DFT results

MoPt2 (I4/mmm), fixed TaPt2 cell; SCAN; mean Fermi velocity ⟨vF⟩ 2.438 10⁵ m/s